Simulation summary

| Compound | Space group | System | Method | Remark | Result |
|---|---|---|---|---|---|
| Ba₂Zn₁₅Al₂ | R-3m, No. 166 | - | r²SCAN | - | reflectivity (450 nm) 74 %; reflectivity (550 nm) 74 %; reflectivity (633 nm) 73 %; reflectivity (650 nm) 72 % |
| V₂CoGe | P2₁/m, No. 11 | - | r²SCAN | - | plasma frequency 2.44 eV; Fermi-surface rms average of v_F 2.04 ×10⁵ m/s; product of resistivity and mean free path 18.2 ×10⁻¹⁶ Ω m²; lowest Drude plasma frequency 2.01 eV; maximum plasma energy ħω_p 2.77 eV; product of bulk resistivity and mean free path (ρ_0λ) along the optimal axis 14.3 ×10⁻¹⁶ Ω m² |
| KCo₂ScCl₈ | C2/m, No. 12 | - | r2SCAN+U+rVV10 | - | conduction-band density-of-states effective mass 9.8 m_e; N_C (300 K) 7.7e+20 per cm³; separation between the lowest conduction band and the next one of the same spin 0.01 eV; hole mass 12 m_e; valence band DOS mass 10 m_e; effective DOS N_v (T = 300 K) 8.2e+20 per cm³ |
| ErNi₃Al₉ | R32, No. 155 | - | r²SCAN | - | ΔH_f -0.56 eV/atom |
| Sr₂Ca₂Ag | I4₁/amd, No. 141 | - | r²SCAN | - | average Bader volume per Sr atom 30.8 Å³; average Bader volume per Ca atom 42.7 Å³; average Bader volume per Ag atom 60.7 Å³ |
| MgRh4Zn2Si | P4/mmm | - | r²SCAN | - | CIE L* 77; a* coordinate in CIELAB color space -3; b* 1; CIELAB chroma 3 |
| Ti2SeS3 | R-3m | - | r2SCAN+rVV10 | - | average Bader volume per Ti atom 8.8 Å³; average Bader volume per Se atom 28.7 Å³; average Bader volume per S atom 25.8 Å³ |
| C₁₂H₈N₂O₆U | Cc, No. 9 | - | r2SCAN+rVV10 | - | calculated energy gap 2.41 eV |
| NdPdSn | Pnma, No. 62 | - | r²SCAN | - | shear elastic modulus 37.6 GPa; Young's modulus 99.1 GPa; Poisson's ratio 0.32; density 8.70 g/cm^3; B 89.9 GPa; universal anisotropy factor A_U 0.22 |
| Ag₂GaGeSe₄ | I-4, No. 82 | - | r2SCAN+rVV10 | - | optical dielectric constant (real part, 633 nm) 8.3; imaginary dielectric function ε_2(633 nm) 2.7 |
| Rb₂ZnSi₂O₆ | C222₁, No. 20 | - | r²SCAN | - | conduction-band density-of-states effective mass 0.44 m_e; N_C (300 K) 7.2e+18 per cm³; splitting between the lowest and second-lowest conduction bands 1.38 eV; hole mass 5.8 m_e; valence band DOS mass 4.9 m_e; effective DOS N_v (T = 300 K) 2.7e+20 per cm³ |
| Ra₂EuBiO₆ | C2/m, No. 12 | - | r²SCAN | - | shortest Bi–O distance 2.11 Å; shortest Eu–O distance 2.27 Å; shortest Ra–O distance 2.99 Å |
| BaPt₆Si₄ | P1, No. 1 | - | r²SCAN | - | g(E_F) 0.33 per eV per atom |
| Pd₃Cu₂B | Cmmm, No. 65 | - | r²SCAN | - | CIE L* 82; a* coordinate in CIELAB color space 0.00; b* 7; CIELAB chroma 7 |
| V2AlC | R-3m | - | r²SCAN | - | reflectivity (450 nm) 49 %; reflectivity (550 nm) 49 %; reflectivity (633 nm) 49 %; reflectivity (650 nm) 51 % |
| Y₄Ni₂Ru | C2/m, No. 12 | - | r²SCAN | - | CIE L* 77; a* coordinate in CIELAB color space -1; b* -1; CIELAB chroma 1 |
| Ca₃Ag₈Bi | R3m, No. 160 | - | r²SCAN | - | n(Ag 4d) per atom summed over filled states 9.9; Ag 4d-band center vs. E_F (occupied states) -4.99 eV; n(Bi 6s) per atom summed over filled states 1.9; Bi 6s-band center vs. E_F (occupied states) -10.96 eV; n(Bi 6p) per atom summed over filled states 4.2; Bi 6p-band center vs. E_F (occupied states) -2.59 eV |
| Sn₄O(PO₄)₂ | P2₁/c, No. 14 | - | r²SCAN | - | effective mass of electrons 1.70 m_e |
| K₃SbS₄ | I-43m, No. 217 | - | r2SCAN+rVV10 | - | K-site V_zz -2.80 ×10²¹ V/m²; EFG asymmetry (K) 0.00; K quadrupolar coupling constant C_Q (absolute value) 4.09 MHz; highest zero-field quadrupole resonance frequency of the K nuclei 2.04 MHz; Sb-site V_zz 0.00 ×10²¹ V/m²; S-site V_zz 20.2 ×10²¹ V/m² |
| LaCuZnIn | F-43m | - | r²SCAN | - | atomic volume 20.9 Å^3/atom |
| Sr₃Sn₁₃ | Amm2, No. 38 | - | r²SCAN | - | bulk resistivity times mean free path along the axis where the product is largest 39.4 ×10⁻¹⁶ Ω m² |
| Pd₆B | C2/c, No. 15 | - | r²SCAN | - | B-site V_zz 0.03 ×10²¹ V/m² |
| Sc₆Pd₅Au | Cmmm, No. 65 | - | r²SCAN | metallic, and in good metals electrons carry most of the heat | K/G 3.09; longitudinal acoustic velocity 4.75 km s⁻¹; v_t 2.26 km s⁻¹; Debye sound velocity v_D 2.54 km s⁻¹; θ_Debye 288 K; minimum lattice thermal conductivity κ_min 0.75 W/mK |
| C₄H₆CuO₆ | P2₁/c, No. 14 | - | r2SCAN+rVV10 | - | average Bader volume per Cu atom 9.5 Å³; average Bader volume per H atom 4.3 Å³; average Bader volume per C atom 6.4 Å³; average Bader volume per O atom 14.8 Å³ |
| RuO₃ | P6₃22, No. 182 | - | r²SCAN | - | magnetic moment per atom 0.00 Bohr magnetons per atom |
| Co₂TaAl | Fm-3m, No. 225 | - | r²SCAN | - | partial DOS of Co 3d states at E_F per eV and Co atom 0.15; partial DOS of Ta 5d states at E_F per eV and Ta atom 0.31; partial DOS of Al 3p states at E_F per eV and Al atom 0.11 |
| NaIrTl2H6 | P-3m1 | - | r²SCAN | - | effective mass of electrons 0.65 m_e |
| RbSrCrF₆ | Imma, No. 74 | - | r2SCAN+U | - | spin splitting between the valence band edges 1.87 eV; opposite-spin conduction band edge above the CBM 1.31 eV |
| LaNi₃CuAl | P2/m, No. 10 | - | r²SCAN | - | n(Cu 3d) per atom summed over filled states 9.7; Cu 3d-band center vs. E_F (occupied states) -3.41 eV; n(Al 3p) per atom summed over filled states 2.5; Al 3p-band center vs. E_F (occupied states) -3.43 eV |
| Ba₂Ir₂ZnSn₃ | Cm, No. 8 | - | HSE | - | calculated energy gap 0.00 eV |
| alpha-Sn2P2O7 | P21/c | 119Sn Mössbauer spectrum | r²SCAN | - | Sn isomer shift relative to CaSnO₃ or SnO₂ 3.45 mm/s; quadrupole splitting ΔE_Q of Sn 1.73 mm/s; Sn-site V_zz -20.9 ×10²¹ V/m²; EFG asymmetry (Sn) 0.12 |
| Y₂NiCuC | P4/mmm, No. 123 | - | r²SCAN | - | bulk resistivity times mean free path along the axis where the product is largest 16.6 ×10⁻¹⁶ Ω m² |